Simulation summary

Mg5Se3 (space group P4/mmm); r2SCAN+rVV10; net magnetization 0.00 μB/atom
Li6O2(O2) (space group P3m1); DFT-r2SCAN; ρ 2.10 g/cc; E_coh 3.82 eV atom⁻¹
BaMn2N2 (space group Pnma); DFT-HSE06; calculated smallest valence-to-conduction band separation at the same k-point 1.36 eV
MnSc2HfSe6 (space group C2/m); r2SCAN+rVV10; ρ 5.61 g/cc; energy relative to the most stable decomposition products 23 meV per atom; E_coh 5.09 eV atom⁻¹
BaAuF6 (space group C2/m); r2SCAN+rVV10; calculated energy band gap 1.13 eV
MgNb2Si (space group Pbcm); DFT-r2SCAN; V/N 18.2 Å³ per atom
Ga2V5S8 (space group P1), double counting: fixed, bands: pbesol, kelvin: 600; PBEsol+DMFT at 600 K with a fixed double counting; magnetic-ion PDOS normalized to the total DOS at the poorer DMFT gap edge (0 when the gap is absent or determined by a wide band) 0.00 %
Mo2N3 (0001) surface (space group P6_3/mmc); DFT-r2SCAN; E_vac − E_F 7.15 eV